Calculated properties

Compound & Space group & System & Functional & Remark & Result \\
\hline
AlCuV & P4/nmm & - & DFT (r2SCAN) & - & energy of formation -0.22 eV/atom \\
Sc2S & P4/nmm & (110) surface, 10.2 Å film & hybrid DFT (HSE06) & - & calculated band gap 0.00 eV \\
Cu$_4$Pt$_2$Co & Immm & (100) face, t$_{film}$ = 6.7 Å & r²SCAN+rVV10 & - & density of states within about 0.2 eV of the Fermi level 0.444 states/eV per atom; spin polarisation near the Fermi level -34.38 %; largest spin moment on one atom 2.256 μB \\
YNi3AuB & P-31m & C substituting for B, 1 in 6 & optB88-vdW & - & density of states within about 0.4 eV of the Fermi level 0.469 states/eV per atom \\
Cd6HgSe7 & R3m & - & hybrid DFT (HSE06) & - & lattice constant a 4.349 Å; lattice constant c 74.51 Å \\
MnFeGa & I4mm & neutral Fe-on-Mn antisite, 27-atom cell & DFT-PBEsol & doubtful & mean outward shift of the defect site's first shell of neighbours 0.003 Å; largest shift of a host atom 0.021 Å \\
AlPtRuMo$_5$ & Pmm2 & - & HSE12s & - & density of states within about 0.4 eV of the Fermi level 0.452 states/eV per atom \\
Ga$_2$Mo$_3$TiC$_2$ & P3m1 & - & r²SCAN+D3(BJ)-ATM & - & density of states within about 0.2 eV of the Fermi level 0.421 states/eV per atom \\
AuNiPt$_4$ & P4/mmm & (101) face, t$_{film}$ = 10.7 Å & DFT (r2SCAN) & - & net moment 0.31 μB/atom \\
InPt$_2$La$_2$ & P4/mbm & gallium dopant on an indium site (Ga$_\text{In}$), substitution level 1/6 & DFT-PBEsol & - & substitution energy 0.28 eV \\
Ga2Al3P5 & Cm & - & DFT (r2SCAN) & - & lattice constant a 12.81 Å; lattice constant b 3.866 Å; lattice constant c 9.461 Å; density 3.056 g/cm³; mean distance to the nearest neighbour 2.365 Å; β of the conventional cell 119.5 ° \\
Zn$_3$Hf$_3$N & Fd$\bar{3}$m & strontium dopant on a hafnium site (Sr$_\text{Hf}$), substitution level 1/12 & DFT (r2SCAN) & - & lattice constant a 12.06 Å; mean distance from the doped site to its 2 nearest neighbours 2.475 Å; change in volume per atom 3.026 % \\